First-principles data

At the DFT-PBE level, NaCl-type CaTe (1 1 0) (thickness t = 20.0 Å) (remark: doubtful: it includes the strain energy of another functional's geometry) shows a surface energy per unit area of 0.60 J/m2. At the HSE06@PBE level, a (010) film of ZrO2 (about 10 Å thick) shows a calculated E<sub>g</sub> of 5.02 eV. According to MACE-MPA-0 (machine-learned potential), S substituting for As in In2PAs in C222 (under +1% of biaxial strain in the (110) plane ({100} on the underlying cubic axes), 1 in 8) has an energy of substitution of -0.24 eV. According to HSEsol, a sheet of GeSb2Se4 in R3m (1 layer) has a calculated E<sub>g</sub> of 0.26 eV. According to DFT-r2SCAN, Hg<sub>2</sub>MgTe<sub>3</sub> (1 0 0) in I-4m2 (thickness t = 6.9 Å) has a VBM depth below vacuum of 5.27 eV. At the DFT-PBEsol level, cubic perovskite MnKF<sub>3</sub> shows a ν (Hill average) of 0.327, a polycrystalline longitudinal sound velocity of 5.624 km/s, a transverse elastic wave velocity in the polycrystal of 2.850 km/s and a θ<sub>D</sub> from the mean sound velocity of 390.6 K. Experiment gives it a Poisson's ratio of 0.294 (perovskite, single crystal, 298 K, Hill average of single-crystal constants, ultrasonic pulse), a longitudinal speed of sound of 5.581 km/s (perovskite, single crystal, 298 K, Hill average of single-crystal constants, ultrasonic pulse), a transverse speed of sound of 3.014 km/s (cubic perovskite, 298 K, Hill average of single-crystal elastic constants, ultrasonic pulse) and a Debye temperature of 408.7 K (cubic perovskite, 298 K, from elastic constants, from room-temperature elastic constants, Hill average, ultrasonic pulse). At the DFT-PBE level, Cs2LiSbIBr5 in Cm (remark: doubtful: the cell and its end members may not have kept one structure) shows a formation energy referenced to the Amm2 phases of Cs<sub>2</sub>LiSbBr<sub>6</sub> and Cs<sub>2</sub>LiSbI<sub>6</sub> of -3.279 meV/atom. According to DFT-PBEsol, C-site N (N<sub>C</sub>) (site 3 of 5) in SiC in P3m1 (1 out of 20) has an energy of substitution of -0.70 eV. At the revPBE level, NiSi<sub>2</sub> (0001) in P-3m1 (thickness t = 10.6 Å) shows an electron work function of 5.29 eV. In experiments on NiSi2 (Fm-3m), the work function is 5.03 eV. According to DFT-PBE, NiTiSi in F-43m has a reciprocal of the direction-averaged inverse hole effective mass of 1.117 m₀, a VRH shear modulus G of 92.41 GPa, a Hill Young's modulus E<sub>H</sub> of 231.4 GPa, a C11 of 261.4 GPa and a C12 of 102.5 GPa. At the SevenNet-l3i5 (machine-learned potential) level, Pt-site Sb (Sb<sub>Pt</sub>) in PtLiF<sub>6</sub> in R-3 (1 out of 4) shows an energy of substitution of -6.76 eV. At the PET-OMat-S (machine-learned potential) level, FeCrTe<sub>2</sub> in Imm2 shows a B<sub>0</sub> of 41 GPa. At the DFT-PBE level, a neutral C vacancy (V<sub>C</sub>) in InTi<sub>2</sub>C MAX phase (32-atom supercell, elemental reference states) shows an energy of formation of 3.28 eV. At the DFT-r2SCAN level, Zr2CN in R-3m shows a N(E) within ~0.2 eV of E<sub>F</sub> of 0.248 states/eV per atom. At the DFT-r2SCAN level, hexagonal diamond Si (11-20) (H-passivated thin film, t = 3.8 Å) shows an electron affinity of 2.42 eV. According to DFT-PBE, Ge-site P (P<sub>Ge</sub>) in SnGeSi<sub>6</sub> in P-42m (1 out of 4) has a calculated highest occupied to lowest unoccupied eigenvalue gap of 0.000 eV. At the DFT (LDA) level, a 2D form of rhombohedral Sb<sub>2</sub>Se<sub>3</sub> in R-3m (2-layer slab) (remark: doubtful: it includes the strain energy of another functional's geometry) shows a cleavage energy of 0.30 J/m2. At the HSE06@PBE level, GeSi<sub>2</sub> in Imma shows a calculated E<sub>g</sub> of 1.03 eV. According to DFT-PBEsol, a neutral S vacancy (V<sub>S</sub>) (site 2 of 5) in a sheet of Ti<sub>3</sub>S<sub>5</sub>Se (supercell size: 27 atoms) has a thickness excluding van der Waals radii of 3.122 Å, a mean radial displacement of the defect's first coordination shell (positive outward) of 0.306 Å and a largest displacement of a host atom of 0.318 Å. According to PBE+D3(BJ), a 2D form of Sb<sub>2</sub>Se<sub>2</sub>Te in R3m (1 layer thick) has a reciprocal of the direction-averaged inverse hole effective mass of 0.244 m₀. According to DFT-PBEsol, SiGe in I-4m2 has an a-axis lattice constant of 3.920 Å and a length of lattice vector c of 16.64 Å. According to PBE+D3(BJ), HfSiTe in P4/nmm has a N(E) within ~0.4 eV of E<sub>F</sub> of 0.197 states/eV per atom. According to HSE06@PBE, a 2D form of MoWS<sub>4</sub> in Cm (1 layer thick) has an electron affinity of 3.62 eV. At the PBE+D3(BJ) level, a 2D form of ZrSSe in P3m1 (1 layer thick) shows an average nearest-neighbor distance ⟨d<sub>NN</sub>⟩ of 2.600 Å, a thickness excluding van der Waals radii of 3.048 Å and an a-axis lattice constant of 3.696 Å. According to PBE+D3(BJ), a 2D form of SnVS<sub>3</sub>Se in Cm (1 layer thick) has a heat of formation of -0.49 eV/atom. According to DFT-PBEsol, LuAlGa2O6 in Cm (remark: doubtful: it includes the strain energy of another functional's geometry) has a formation energy referenced to the Cm phases of LuGa<sub>3</sub>O<sub>6</sub> and LuAl<sub>3</sub>O<sub>6</sub> of 16.01 meV/atom. According to DFT-PBEsol, In<sub>2</sub>Hg (1 0 0) in I4/mmm (thickness t = 6.8 Å) has an electron work function of 4.20 eV. According to PBE+D3(BJ), Te-site Sb (Sb<sub>Te</sub>) in Sn<sub>2</sub>SSe<sub>2</sub>Te in P3m1 (-1% biaxial strain in the (0001) plane (indexed on the ordered cell), 1 in 4) has a N(E) within ~0.4 eV of E<sub>F</sub> of 0.299 states/eV per atom. According to MACE-MPA-0 (machine-learned potential), Ca2TiSnO6 in P4/mmm has a C44 of 82.16 GPa, a Γ-point frequency of the computational cell's topmost phonon branch of 807.1 cm-1, a ν (Hill average) of 0.269, a polycrystalline longitudinal sound velocity of 8.034 km/s, a transverse elastic wave velocity in the polycrystal of 4.514 km/s and a θ<sub>D</sub> from the mean sound velocity of 642.9 K. According to HSEsol, Pb<sub>3</sub>SeTe<sub>2</sub> (10-10) in P-3m1 (thickness t = 15.5 Å) has an electron affinity of 4.02 eV. According to HSE03, Ge3SnSi2N8 in R-3m has a calculated E<sub>g</sub> of 2.23 eV. According to DFT-r2SCAN, SnGe in R-3m (remark: doubtful) has a N(E) within ~0.2 eV of E<sub>F</sub> of 0.016 states/eV per atom.